DFT results

orthorhombic Pt$_4$Pd$_2$GeSi$_2$ [Immm], uniaxially strained by +3% along [010], zero transverse strain; GGA-PBEsol; N(E) within ~0.2 eV of E$_F$: 0.331 states/eV per atom; strain energy per atom: 11.60 meV/atom; uniaxial tensile stress (negative in compression): 7.752 GPa
orthorhombic HgZn$_2$Se$_3$ [Immm], P = 7.5 GPa; GGA-PBEsol; N(E) within ~0.2 eV of E$_F$: 0.343 states/eV per atom
cubic BaCl$_2$ [Fm$\bar{3}$m], [001] axis strained uniaxially by +1%; GGA-PBEsol; mass per unit volume: 3.628 g/cm^3; average nearest-neighbor distance: 3.140 angstrom; shortest center-to-vertex distance in the Cl coordination polyhedron: 3.140 angstrom; d$_{max}$ from Cl to its first coordination shell: 3.140 angstrom; average lateral strain: -0.282 %; vs measured: unstrained BaCl2 (orthorhombic, Pnma): density = 3.86 g/cm³ (298 K)
cubic In$_3$GaP$_4$ [P$\bar{4}$3m], [110] axis strained uniaxially by -2.4%; PET-OMat-S (machine-learned potential); cell volume per atom: 25 Å³/atom
monoclinic InAuS$_3$ [C2/c]; HSE06@PBE; computed band-gap energy: 1.3 eV
orthorhombic MnCoPdNi [Pmmm]; PET-OMat-S (machine-learned potential); cell volume per atom: 13 Å³/atom
orthorhombic TiNbGe$_4$ [F222]; SCAN; N(E) within ~0.2 eV of E$_F$: 0.321 states/eV per atom
GaAlP2 [R3m], +4.5% biaxial strain in the (0001) plane; GGA-PBEsol; ε$_{zz}$ (z normal to the (0001) plane): -2.106 %
Si-I; r²SCAN; G$_H$: 68.69 GPa; E$_{VRH}$: 166.8 GPa; second-order elastic constant C$_{11}$: 167.8 GPa; second-order elastic constant C$_{12}$: 61.84 GPa; second-order elastic constant C$_{44}$: 81.72 GPa; vs measured: shear modulus = 66.7 GPa (298 K, Voigt-Reuss-Hill average), Young's modulus = 165 GPa, C11 = 165.7 GPa (single crystal, 293 K, ultrasonic), C12 = 63.9 GPa (diamond, 300 K), C44 = 79.6 GPa (diamond, single crystal, pure)
rhombohedral Sn$_7$MgO$_8$ [R3m]; vdW-DF-C09; cell volume per atom: 18 Å³/atom
cubic Cu$_6$AsPO$_8$ [P23]; GGA-PBEsol; mass per unit volume: 5.847 g/cm^3; average nearest-neighbor distance: 1.820 angstrom; lattice parameter a: 5.590 angstrom; mean Cu-site bond distance (CN = 4): 2.119 angstrom
tetragonal Sc$_2$BiO$_4$Br [P4/mmm]; LDA (VWN); computed smallest direct gap: 2.352 eV